Calculated properties

At the binary-encounter-Bethe (BEB) theory on Hartree-Fock orbitals with an ωB97M-V threshold level, gaseous SeMe(OtBu) (name: (tert-butoxo)(methyl)selenium) (remark: not checked against measurements) shows a ⟨σ_ion v⟩ for Maxwellian electrons at kT_e = 2 eV of 6.2e-16 m³/s, a ⟨σ_ion v⟩ for Maxwellian electrons at kT_e = 3 eV of 4.2e-15 m³/s, a ⟨σ_ion v⟩ for Maxwellian electrons at kT_e = 5 eV of 2.5e-14 m³/s and a ⟨σ_ion v⟩ for Maxwellian electrons at kT_e = 10 eV of 1.3e-13 m³/s.
According to optB88-vdW//rev-vdW-DF2, the reaction CH3CH2I* → CH2CH2I* + H* on Ru(0001) precovered with 1.9 (Cp) per nm² (1.59 nm² cell) (remark: the same calculation in rev-vdW-DF2 missed its lab check on clean surfaces' barriers; the saddle is mainly another motion than the bond's breaking; a reactant or product has no intact minimum; further bonds break past the saddle) has an activation energy from the adsorbed reactant of 0.15 eV.
According to r2SCAN+rVV10, a coherent, periodic multilayer of rock-salt-type MgO and ZnO with layers parallel to (001) (2 and 2 cation planes in turn, stress-free) (remark: not checked against measurements) has a formation energy from 0.5 MgO (rock salt) + 0.5 ZnO (wurtzite) of 75.1 meV per formula unit.
According to r²SCAN, vacancy-mediated Rh diffusion in AlOs in Pm-3m (on Os's site, paired with a vacancy of Os) (remark: not checked against measurements; activation energies built on it missed their lab check) has a 3D migration barrier of 2.96 eV and a highest saddle-point energy for solute jumps, relative to the most stable solute–vacancy pair of 2.46 eV.